Calculated properties

crystal	symmetry	functional	result
yttrium hafnium platinum germanide (YHfPt4Ge2)	P-6m2	DFT (PBEsol)	single-crystal elastic constant C33 272.6 GPa; single-crystal elastic constant C44 69.82 GPa; VRH Poisson's ratio 0.328; aggregate compressional wave velocity VP 4.312 km s⁻¹; vt (polycrystal) 2.184 km s⁻¹; elastic-constant Debye temperature TD 280.7 K
Ge2 Nb1 Sb2 Zr1	P4mm	HSE06 hybrid DFT	single-crystal elastic constant C33 262.1 GPa; single-crystal elastic constant C44 91.95 GPa; VRH Poisson's ratio 0.199; aggregate compressional wave velocity VP 5.553 km s⁻¹; vt (polycrystal) 3.403 km s⁻¹; elastic-constant Debye temperature TD 413.4 K
As1 Hf1 P1	P4/nmm	DFT (PBEsol)	single-crystal elastic constant C33 273.8 GPa; single-crystal elastic constant C44 36.17 GPa; VRH Poisson's ratio 0.308; aggregate compressional wave velocity VP 4.755 km s⁻¹; vt (polycrystal) 2.507 km s⁻¹; elastic-constant Debye temperature TD 324.8 K
Ta3W2Ti intermetallic	P4/mmm	DFT (PBEsol)	single-crystal elastic constant C33 293.8 GPa; single-crystal elastic constant C44 64.19 GPa; direction-averaged ωp 6.110 eV; ωp (basal plane) 6.871 eV; Drude plasma frequency for light polarized along c 4.191 eV; orientationally averaged ρλ figure of merit 6.562 10⁻¹⁶ Ω m²
tungsten molybdenum nitride (W5MoN6)	P-6m2	DFT (PBEsol)	single-crystal elastic constant C33 736.4 GPa; single-crystal elastic constant C44 121.0 GPa; VRH Poisson's ratio 0.306; aggregate compressional wave velocity VP 6.458 km s⁻¹; vt (polycrystal) 3.413 km s⁻¹; elastic-constant Debye temperature TD 526.6 K
Ge3SeS5	R3	rVV10	single-crystal elastic constant C33 35.28 GPa; single-crystal elastic constant C44 9.25 GPa; VRH Poisson's ratio 0.270
Pd1 Pt1 S1 Te3	P3m1	r²SCAN+D3(BJ)	single-crystal elastic constant C33 62.12 GPa; single-crystal elastic constant C44 25.19 GPa; VRH Poisson's ratio 0.288
CsScS2	P63/mmc	DFT (PBEsol)	single-crystal elastic constant C33 110.6 GPa; single-crystal elastic constant C44 29.65 GPa; VRH Poisson's ratio 0.248; aggregate compressional wave velocity VP 4.762 km s⁻¹; vt (polycrystal) 2.756 km s⁻¹; elastic-constant Debye temperature TD 312.3 K
potassium lanthanum strontium fluoride (KLaSrF6)	P3	DFT (PBEsol)	single-crystal elastic constant C33 117.8 GPa; single-crystal elastic constant C44 28.81 GPa; VRH Poisson's ratio 0.289; aggregate compressional wave velocity VP 4.655 km s⁻¹; vt (polycrystal) 2.536 km s⁻¹; elastic-constant Debye temperature TD 341.7 K
Rb2ZnCl4	I4/mmm	vdW-DF-cx	single-crystal elastic constant C33 53.09 GPa; single-crystal elastic constant C44 7.13 GPa; VRH Poisson's ratio 0.307; aggregate compressional wave velocity VP 3.648 km s⁻¹; vt (polycrystal) 1.925 km s⁻¹; elastic-constant Debye temperature TD 212.4 K
CaLiBi intermetallic	I4/mmm	DFT (PBEsol)	single-crystal elastic constant C33 70.65 GPa; single-crystal elastic constant C44 14.23 GPa; VRH Poisson's ratio 0.254; aggregate compressional wave velocity VP 3.344 km s⁻¹; vt (polycrystal) 1.921 km s⁻¹; elastic-constant Debye temperature TD 212.0 K
cadmium yttrium scandium nitride (CdY2ScN)	P4/mmm	DFT (PBEsol)	single-crystal elastic constant C33 172.0 GPa; single-crystal elastic constant C44 67.84 GPa; direction-averaged ωp 2.293 eV; ωp (basal plane) 2.312 eV; Drude plasma frequency for light polarized along c 2.254 eV; orientationally averaged ρλ figure of merit 19.49 10⁻¹⁶ Ω m²
BaCaNi2Si2	P4mm	HSE06 hybrid DFT	single-crystal elastic constant C33 28.76 GPa; single-crystal elastic constant C44 19.69 GPa; VRH Poisson's ratio 0.211; aggregate compressional wave velocity VP 3.695 km s⁻¹; vt (polycrystal) 2.236 km s⁻¹; elastic-constant Debye temperature TD 258.4 K
BaSbBiO6	P312	HSE06 hybrid DFT	single-crystal elastic constant C33 96.19 GPa; single-crystal elastic constant C44 31.22 GPa; VRH Poisson's ratio 0.308; aggregate compressional wave velocity VP 4.691 km s⁻¹; vt (polycrystal) 2.470 km s⁻¹; elastic-constant Debye temperature TD 322.8 K
platinum nickel sulfide (PtNi3S6)	R3	DFT (PBEsol)	single-crystal elastic constant C33 163.7 GPa; single-crystal elastic constant C44 47.34 GPa; VRH Poisson's ratio 0.349; aggregate compressional wave velocity VP 5.666 km s⁻¹; vt (polycrystal) 2.729 km s⁻¹; elastic-constant Debye temperature TD 370.2 K
Cu1 F1 Mg1 Te1	P4/nmm	DFT (PBEsol)	single-crystal elastic constant C33 111.4 GPa; single-crystal elastic constant C44 9.92 GPa; VRH Poisson's ratio 0.417; aggregate compressional wave velocity VP 3.867 km s⁻¹; vt (polycrystal) 1.460 km s⁻¹; elastic-constant Debye temperature TD 194.2 K
SrYZn	I4/mmm	DFT (PBEsol)	single-crystal elastic constant C33 49.56 GPa; single-crystal elastic constant C44 14.13 GPa; direction-averaged ωp 2.263 eV; ωp (basal plane) 2.656 eV; Drude plasma frequency for light polarized along c 1.121 eV; orientationally averaged ρλ figure of merit 18.47 10⁻¹⁶ Ω m²
magnesium beryllium nitride (MgBe2N2)	P-3m1	DFT (PBEsol)	single-crystal elastic constant C33 421.0 GPa; single-crystal elastic constant C44 162.4 GPa; VRH Poisson's ratio 0.153; aggregate compressional wave velocity VP 11.75 km s⁻¹; vt (polycrystal) 7.520 km s⁻¹; elastic-constant Debye temperature TD 1252 K
Pt8Sn intermetallic	I4/mmm	DFT (PBEsol)	single-crystal elastic constant C33 321.6 GPa; single-crystal elastic constant C44 79.22 GPa; VRH Poisson's ratio 0.386; aggregate compressional wave velocity VP 4.173 km s⁻¹; vt (polycrystal) 1.797 km s⁻¹; elastic-constant Debye temperature TD 242.8 K
ScTiAg8	P4/m	DFT (PBEsol)	single-crystal elastic constant C33 153.2 GPa; single-crystal elastic constant C44 76.48 GPa; VRH Poisson's ratio 0.326; aggregate compressional wave velocity VP 4.426 km s⁻¹; vt (polycrystal) 2.249 km s⁻¹; elastic-constant Debye temperature TD 293.4 K
B1 Br2 Cs1 Mg1 O3 Zn1	R3	PBE0	single-crystal elastic constant C33 35.66 GPa; single-crystal elastic constant C44 6.63 GPa; VRH Poisson's ratio 0.329; aggregate compressional wave velocity VP 4.027 km s⁻¹; vt (polycrystal) 2.032 km s⁻¹; elastic-constant Debye temperature TD 230.8 K
rubidium barium antimonide (RbBaSb)	P63/mmc	r2SCAN meta-GGA	single-crystal elastic constant C33 33.86 GPa; single-crystal elastic constant C44 12.32 GPa; VRH Poisson's ratio 0.313; aggregate compressional wave velocity VP 2.713 km s⁻¹; vt (polycrystal) 1.416 km s⁻¹; elastic-constant Debye temperature TD 136.0 K
LaLu2Ga2 intermetallic	I4/mmm	DFT (PBEsol)	single-crystal elastic constant C33 126.6 GPa; single-crystal elastic constant C44 35.28 GPa; VRH Poisson's ratio 0.268; aggregate compressional wave velocity VP 3.601 km s⁻¹; vt (polycrystal) 2.028 km s⁻¹; elastic-constant Debye temperature TD 229.4 K
LaTiCu2Ga intermetallic	I-4m2	HSE06 hybrid DFT	single-crystal elastic constant C33 114.9 GPa; single-crystal elastic constant C44 42.92 GPa; VRH Poisson's ratio 0.326; aggregate compressional wave velocity VP 4.413 km s⁻¹; vt (polycrystal) 2.241 km s⁻¹; elastic-constant Debye temperature TD 280.5 K